First-principles data

Cu2Se3 (#43)
functional: r²SCAN+rVV10
density: 5.95 g/cm³
energy above competing phases: 107 meV/atom
cohesive energy: 3.33 eV/atom
states at Fermi level: 0.35 per eV per atom